NiZrMg [P-62m] / MS0 / E_form: -0.20 eV per atom
Bi8Te3 [R-3m], uniaxial strain ε = -2% along [0001] / r2SCAN+D3(BJ) / a: 4.503 Å / c-axis lattice parameter: 65.27 Å / mass per unit volume: 8.929 g/cm^3 / nearest-neighbor distance averaged over all atoms: 3.084 Å / minimum first-shell distance around Te: 3.084 Å / first-shell Te bond distance (max.): 3.254 Å
211 MAX phase AlZr2C / vdW-DF3-opt1 / average volume per atom: 17.2 Å^3/atom
Al4Ru2Ni4Co [P3m1], applied [11-20]–[1-100] shear of +0.75% / GGA-PBEsol / nearest-neighbor distance averaged over all atoms: 2.407 Å / minimum first-shell distance around Ni: 2.418 Å / first-shell Ni bond distance (max.): 2.888 Å
Li3KS2 [R-3m] / HSE06 (remark: doubtful: it includes the strain energy of another functional's geometry) / E_form: -1.28 eV per atom
Ce3FeIn [Pm-3m] / r²SCAN / average volume per atom: 25.9 Å^3/atom
AlGaIn2N4 [Amm2], uniaxial strain ε = -0.5% along [100] / HSE06 / strong-absorption onset (α = 10 μm⁻¹): 3.574 eV / optical reflectivity at a wavelength of 589 nm: 18.34 % / 589 nm refractive index: 2.493 / optical constant k at λ = 589 nm: 0.105 / 193 nm refractive index: 2.673 / optical constant k at λ = 193 nm: 0.797
W2MoSe4Te2 [P3m1], +1.5% biaxial strain in the (0001) plane, other dimensions held / SCAN / CBM effective mass: 0.40 m_0